Calculated properties

Cl2F2V in P2/c (P = 4.5 GPa) was studied in HISS, where its magnetization M equals 0.20 μ_B/atom.
Within DFT (PBEsol), AlMnNb in P6_3/mmc is found to have a magnetization M of 0.67 μ_B/atom.
AlNi7 in I4/mmm was studied in HSE06 hybrid DFT, where its magnetization M equals 0.61 μ_B/atom.
Within DFT-LDA, As2Mn2Sr in P-3m1 (remark: not the ground state) is found to have a magnetization M of 0.73 μ_B/atom.
ErRbTe2 in R-3m was studied in PBEsol+SOC, where its magnetization M equals 0.66 μ_B/atom.
CGaMn2 in C2/m was studied in OFR2, where its magnetization M equals 1.15 μ_B/atom.
Within HSE06 hybrid DFT, Bi2Fe in Pnnm (remark: doubtful: the cell isn't fully relaxed) is found to have a magnetization M of 0.87 μ_B/atom.
rhombohedral LaFeO3 in R-3c was studied in DFT (PBEsol), where its magnetization M equals 0.58 μ_B/atom. Experimentally, LaFeO3 (orthorhombic perovskite, Pnma) has a saturation moment per atom of 0.0088 μB (single crystal, in a saturating field, weak ferromagnetic moment of canted antiferromagnet, bulk).
Within AM05, O4TaTi in I4_1md is found to have a magnetization M of 0.15 μ_B/atom.
Pt3VY2 in R-3m was studied in r2SCAN meta-GGA, where its magnetization M equals 0.42 μ_B/atom.
Co4IrMn in F-43m was studied in vdW-DF-cx, where its magnetization M equals 1.85 μ_B/atom.
AlO6RuSr2 in Fm-3m was studied in HSE06 hybrid DFT (remark: not the ground state), where its magnetization M equals 0.30 μ_B/atom.
Within r2SCAN+D3(BJ), Au9HfTi2 in P-3m1 is found to have a magnetization M of 0.35 μ_B/atom.
Within r2SCAN meta-GGA, CSiSnTi in R3m is found to have a magnetization M of 0.46 μ_B/atom.
Within MGGAC, BaFe2O6 in P-31m (remark: not the ground state) is found to have a magnetization M of 0.67 μ_B/atom.
MnPbPd2 in Fm-3m (+2.4% biaxial strain parallel to (001), zero out-of-plane strain) was studied in DFT (PBEsol), where its magnetization M equals 1.07 μ_B/atom.
Within DFT-LDA, AuF6Mn in R-3 is found to have a magnetization M of 0.25 μ_B/atom.
Within HSE06 hybrid DFT, Ba2GdO6Ta in Fm-3m (at the lattice parameters of Ba2ScTaO6) is found to have a magnetization M of 0.70 μ_B/atom.
ordered Mo0.5W0.5O2 in P4/mmm was studied in DFT (PBEsol), where its magnetization M equals 0.65 μ_B/atom.
Within DFT (PBEsol), CrNbO6Sr2 in C2/m (P = 4 GPa) (remark: not the ground state) is found to have a magnetization M of 0.30 μ_B/atom.
Within DFT-LDA, inverse Heusler Mn2RuSn in F-43m (remark: doubtful) is found to have a magnetization M of 0.51 μ_B/atom.
Within DFT-LDA, CoAuCu in P3m1 (+3% biaxial strain in the (11-20) plane, other dimensions held) is found to have a magnetization M of 0.56 μ_B/atom.
Within DFT (PBEsol), Ga2MnO2S2 in C2 (remark: not the ground state) is found to have a magnetization M of 0.71 μ_B/atom.
Within r2SCAN+rVV10, MoS2Se2V in P-6m2 is found to have a magnetization M of 0.16 μ_B/atom.
Ba2RuTlO6 in Fm-3m (on the lattice of Ba2RuAlO6) was studied in r2SCAN meta-GGA, where its magnetization M equals 0.30 μ_B/atom.
CuHfMnRh in F-43m (at the lattice parameters of HfMnIrRh) was studied in DFT (PBEsol), where its magnetization M equals 1.02 μ_B/atom.
MnCo4Ga3 in R-3m (-2.4% biaxial strain in the (0001) plane) was studied in r2SCAN+rVV10, where its magnetization M equals 0.69 μ_B/atom.
Within DFT-LDA, CoFe2 in P-3m1 is found to have a magnetization M of 2.26 μ_B/atom.
Be3Fe in P4/mmm was studied in PBEsol+SOC (remark: not the ground state), where its magnetization M equals 0.00 μ_B/atom.
CrK3Mo2O6 in C2/m was studied in vdW-DF-C09 (remark: not the ground state), where its magnetization M equals 0.25 μ_B/atom.
Within HSE06 hybrid DFT, Ru2Co2Ni in P2/m (-1% biaxial strain in the (001) plane) is found to have a magnetization M of 1.31 μ_B/atom.
Within HISS, AlRu2 in P-3m1 (at the lattice parameters of Cu2Al) is found to have a magnetization M of 0.34 μ_B/atom.